Calculated properties

r²SCAN predicts that hexagonal Li₃Sb has a Li-projected mean phonon frequency of 282 cm-1 and a Sb-projected mean phonon frequency of 96 cm-1.
r2SCAN+U and HSE06 gives CuCoAs2O7 [P1] a highest electromechanical coupling k² in the thickness-shear mode of 7.3 %, a largest thin-film piezoelectric coefficient e_31,f of 1.01 C m⁻² and a max. energy harvesting FoM of 8.2 GPa.
r2SCAN+U gives Ca₂MnGeO₆ [P2₁/c] (for T = 600 K) a frequency below which phonons contribute 50% of κ_L in 100 nm grains of 99 cm-1 and a frequency below which phonons contribute 90% of κ_L in 100 nm grains of 310 cm-1.
r²SCAN gives YCuOSe [P4/nmm] a vib. free energy (50 K) of 38 meV/atom, a vib. free energy (100 K) of 34 meV/atom, a vib. free energy (200 K) of 15 meV/atom, a vib. free energy (298 K) of -14 meV/atom, a vib. free energy (600 K) of -143 meV/atom and a vib. free energy (1000 K) of -373 meV/atom.
HSE gives SiSe₂ [P2₁/c] an optical permittivity ε_opt of 5.13, a real part of the refractive index of 2.26, a birefringence δ of 0.295, a sub-gap reflectivity R of 0.150 and an electronic polarizability of 11.0 Å³ per formula unit.
r2SCAN+rVV10 gives Pb₂Se₅ [P1] an upper bound on the polarization switching barrier of 5.2 meV/atom, an upper bound on the polar well depth of 5.2 meV/atom, an upper bound on the ideal switching field of 1.6 MV/cm and a nonpolar reference energy per atom above the polar state of 5.2 meV/atom.
r²SCAN predicts that HfPdAs [P6̄2m] has a r.m.s. amplitude of thermal vibration of Hf along the c-axis at T = 298 K of 0.072 angstrom, a u_rms of Hf perpendicular to c at 298 K of 0.089 angstrom, a r.m.s. amplitude of thermal vibration of Pd along the c-axis at T = 298 K of 0.100 angstrom, a u_rms of Pd perpendicular to c at 298 K of 0.089 angstrom, a r.m.s. amplitude of thermal vibration of As along the c-axis at T = 298 K of 0.078 angstrom and a u_rms of As perpendicular to c at 298 K of 0.080 angstrom.
r2SCAN + spin-orbit coupling gives SrCuP [P6₃/mmc] (remark: The undoped crystal's own electrons and holes change the coefficient by 10 μV/K or more up to 10²⁰ per cm³ at 300 K, up to 10²⁰ at 600 K and up to 10²⁰ at 900 K, and the second set's often at heavier doping and lower temperature too. Those values hang on the overlap, and on giving electrons and holes the same relaxation time. r2SCAN can close a real gap. HSE06 gives these bands a gap of 0.35 eV) a S_undoped(300 K) with DOS scattering of 80 uV/K, a S_undoped(600 K) with DOS scattering of 74 uV/K and a S_undoped(900 K) with DOS scattering of 67 uV/K.
r2SCAN + spin-orbit coupling gives holes in FeSi-type PtAl (remark: The undoped crystal's own electrons and holes change the coefficient by 10 μV/K or more up to 10²¹ per cm³ at 300 K, up to 10²¹ at 600 K and up to 10²¹ at 900 K, and the second set's often at heavier doping and lower temperature too. Those values hang on the overlap, and on giving electrons and holes the same relaxation time. HSE06 gives these bands no gap) a thermoelectric power (TEP) at 900 K with doping of 1e+18 per cubic centimetre of 40 uV/K, a thermoelectric power (TEP) at 900 K with doping of 1e+19 per cubic centimetre of 40 uV/K, a thermoelectric power (TEP) at 900 K with doping of 1e+20 per cubic centimetre of 42 uV/K and a thermoelectric power (TEP) at 900 K with doping of 1e+21 per cubic centimetre of 52 uV/K.
r²SCAN predicts that YNi₄As₂ [P4₂/mnm] has a ZPE-induced relative change in equilibrium volume of 0.51 % of volume, a volume V at T = 300 K of 14.05 Å³ per atom, a mass density at 300 K of 7.99 g/cm3, a B_static of 158 GPa, a modulus of hydrostatic compression at a temperature of 0 K of 155 GPa and a modulus of hydrostatic compression at a temperature of 300 K of 150 GPa.
r2SCAN + spin-orbit coupling gives Mg₂PdO₄ [Imma] (remark: The undoped crystal's own electrons and holes change the coefficient by 10 μV/K or more up to 10¹⁹ per cm³ at 900 K, and the second set's often at heavier doping and lower temperature too. Those values hang on the gap, and on giving electrons and holes the same relaxation time. r2SCAN usually makes a gap too narrow. HSE06 gives these bands a gap of 2.47 eV) an intrinsic conductivity per unit relaxation time (σ/τ) at T = 600 K of 0.00037 ×10¹⁸ per Ω m s and an intrinsic conductivity per unit relaxation time (σ/τ) at T = 900 K of 0.021 ×10¹⁸ per Ω m s.
HSE06 + spin-orbit coupling predicts that holes in Hg2P3Cl [C2/c] has a thermoelectric power (TEP) at 600 K with doping of 1e+18 per cubic centimetre of 590 uV/K, a thermoelectric power (TEP) at 600 K with doping of 1e+19 per cubic centimetre of 392 uV/K, a thermoelectric power (TEP) at 600 K with doping of 1e+20 per cubic centimetre of 206 uV/K and a thermoelectric power (TEP) at 600 K with doping of 1e+21 per cubic centimetre of 82 uV/K.